First-principles data

## Y2Au3Si in R-3m
PET-OMat-S (machine-learned potential) results
lowest ω_opt(Γ) (< 0 if imaginary): -30.33 cm^-1

## Rb4Na2AsP in P-6m2
PET-OMat-S+D3(BJ) (machine-learned potential) results
lowest ω_opt(Γ) (< 0 if imaginary): 48.91 cm^-1

## Ga2Al2N3P in Cmm2
GGA-PBEsol results
lowest ω_opt(Γ) (< 0 if imaginary): 147.3 cm^-1
mean phonon thermal conductivity κ_ph at a temperature of 300 K: 43.17 W m⁻¹ K⁻¹
average κ_L at 300 K (isotopically pure): 44.29 W m⁻¹ K⁻¹

## RbCsAuBi in Ama2
SevenNet-0 (machine-learned potential) results
lowest ω_opt(Γ) (< 0 if imaginary): 24.67 cm^-1

## SiGe9 in I-4m2, -1.6% axial strain in the [110] direction
LDA results
lowest ω_opt(Γ) (< 0 if imaginary): 64.65 cm^-1

## In4P3Sb in Amm2, +0.75% (100) biaxial strain
r²SCAN results
lowest ω_opt(Γ) (< 0 if imaginary): 37.71 cm^-1

## KZn2BO3Cl2 in R32
LDA results
lowest ω_opt(Γ) (< 0 if imaginary): 45.73 cm^-1

## Hf3TaAs in Pm-3m
r²SCAN results
lowest ω_opt(Γ) (< 0 if imaginary): -69.31 cm^-1

## Hf2S in P63/mmc, -1.5% biaxial strain in the (0001) plane
MACE-MPA-0 (machine-learned potential) results
lowest ω_opt(Γ) (< 0 if imaginary): 59.38 cm^-1

## BaBi2S4 in R-3m, keeping the SrBi2S4 lattice
rVV10 results
lowest ω_opt(Γ) (< 0 if imaginary): 32.00 cm^-1

## NaAgCdGeSe4 in I-4, +0.5% axial strain in the [100] direction
r²SCAN results
lowest ω_opt(Γ) (< 0 if imaginary): 28.52 cm^-1

## HfPbSe3Te in P3m1
r2SCAN+D3(BJ) results
lowest ω_opt(Γ) (< 0 if imaginary): 17.46 cm^-1

## β-silver aluminum oxide, +1.2% [001]/[010] shear strain
r²SCAN results
lowest ω_opt(Γ) (< 0 if imaginary): 48.96 cm^-1
average high-frequency dielectric constant: 3.855
directionally averaged long-wavelength refractive index: 1.963

## Cu3Ti-type Cu3Sn, +1.6% (001) biaxial strain
SevenNet-l3i5 (machine-learned potential) results
lowest ω_opt(Γ) (< 0 if imaginary): 69.56 cm^-1

## RuAg in P4/mmm
GGA-PBEsol results
lowest ω_opt(Γ) (< 0 if imaginary): 131.2 cm^-1

## Ti3Pd5 in P4/mmm
GGA-PBEsol results
lowest ω_opt(Γ) (< 0 if imaginary): 65.96 cm^-1

## Al6P2AsSb3 in P3m1, -1.5% (11-20) biaxial strain
r²SCAN results
lowest ω_opt(Γ) (< 0 if imaginary): 36.62 cm^-1

## LaSbAs in P-6m2
SevenNet-l3i5 (machine-learned potential) results
lowest ω_opt(Γ) (< 0 if imaginary): 67.04 cm^-1

## HgPb3Se3Te in R3m, at 2 GPa
PET-OMAD-S (machine-learned potential) results
lowest ω_opt(Γ) (< 0 if imaginary): 22.53 cm^-1

## Co2MnIn in Fm-3m
HSE results
remark: doubtful
lowest ω_opt(Γ) (< 0 if imaginary): 166.3 cm^-1

## yttrium pentaphosphide (YP5) in P21/m
HSE results
lowest ω_opt(Γ) (< 0 if imaginary): 106.7 cm^-1

## NaYSeTe in I212121
r²SCAN results
lowest ω_opt(Γ) (< 0 if imaginary): 57.78 cm^-1
average high-frequency dielectric constant: 5.005
directionally averaged long-wavelength refractive index: 2.237

## GaAl3SbAs3 in R3m, -2.4% uniaxial strain along [1-100]
GFN1-xTB (tight binding) results
lowest ω_opt(Γ) (< 0 if imaginary): 15.27 cm^-1

## TaVGe2Si2 in C2/m
GGA-PBEsol results
lowest ω_opt(Γ) (< 0 if imaginary): 148.6 cm^-1
λ_ep: 0.252
electron mean free path (EMFP) at 300 K: 11.45 nm